{"compound": "Zr3Se2", "space_group": "I4/mmm", "method": "PET-MAD-S 1.6 (machine-learned potential)", "minimum optical phonon frequency ω_min at the Γ point (imaginary modes negative) [cm^-1]": 71.37}
{"compound": "Ba3Au4", "space_group": "R-3", "system": "neutral Au-site vacancy (site 2 of 3), 28-site supercell, μ_Au at the Au-rich limit", "method": "DFT-PBEsol", "formation enthalpy [eV]": 0.62}
{"compound": "Cs2NaTbCl6", "space_group": "Fm-3m", "system": "Br substitutional on Cl, sublattice concentration 1/18", "method": "DFT-PBEsol", "total spin magnetic moment of the cell [μ_B]": 18, "maximum site-projected spin moment [μ_B]": 5.862}
{"compound": "TiPt2CuAl2", "space_group": "P2/m", "method": "DFT-r2SCAN", "a [Å]": 4.664, "b [Å]": 7.946, "c-axis lattice parameter [Å]": 5.286}
{"compound": "V5Mn6Si", "space_group": "Cmmm", "method": "DFT-r2SCAN", "remark": "doubtful", "net magnetization [μ_B/atom]": 0.42}
{"compound": "Ca2IrPd3Ga4", "space_group": "P-4m2", "method": "BEEF-vdW", "DOS within ~0.4 eV of E_F [states/eV per atom]": 0.433}
{"compound": "chalcopyrite ZnSnAs2", "method": "WC", "theoretical energy of the lowest unoccupied state relative to the highest occupied state [eV]": 0.028}
{"compound": "Zn4NiP7", "space_group": "P1", "system": "widely separated impurity pair", "method": "DFT-r2SCAN", "theoretical energy of the lowest unoccupied state relative to the highest occupied state [eV]": 0.084}
{"compound": "ZrPd2Cu", "space_group": "I4/mmm", "method": "r2SCAN+rVV10", "enthalpy of formation [eV per atom]": -0.63}
{"compound": "In2ZrF6 (010) surface", "space_group": "C2/m", "system": "7.7 Å thin film", "method": "HSE12s", "theoretical min. direct gap [eV]": 4.351}
{"compound": "ilmenite-type MgSiO3", "system": "W substitutional on Mg, sublattice concentration 1/14", "method": "r2SCAN+rVV10", "remark": "doubtful: the run may have ended in a false, metastable or unconverged electronic or spin state", "ΔE_sub [eV]": 8.62}
{"compound": "Ti4BiN2S", "space_group": "P-6m2", "method": "DFT-r2SCAN", "a [Å]": 3.249, "c-axis lattice parameter [Å]": 12.02, "mass per unit volume [g/cm³]": 6.956, "average nearest-neighbor distance [Å]": 2.280, "shortest interatomic distance d_min [Å]": 2.112}
{"compound": "Ta2MoRh9", "space_group": "P4/mmm", "system": "neutral Rh-site vacancy (site 2 of 4), supercell of 48 atoms", "method": "DFT-r2SCAN", "DOS within ~0.4 eV of E_F [states/eV per atom]": 0.613}
{"compound": "NbPtSi", "space_group": "Pnma", "system": "Fe substituting for Pt, 1 in 8", "method": "TM", "DOS within ~0.4 eV of E_F [states/eV per atom]": 0.541}
{"compound": "VPd5As", "space_group": "P4/mmm", "system": "P substitutional on As, sublattice concentration 1/4", "method": "DFT-PBEsol", "DOS within ~0.4 eV of E_F [states/eV per atom]": 0.772, "near-E_F spin polarization [%]": 62.68, "total spin magnetic moment of the cell [μ_B]": 7.435, "maximum site-projected spin moment [μ_B]": 1.659}
{"compound": "Cu2In2SiS6", "space_group": "Cc", "system": "neutral Cu-site vacancy (site 2 of 2), 44-atom supercell, referenced to the pure elements", "method": "DFT-PBEsol", "remark": "doubtful", "formation enthalpy [eV]": 0.86}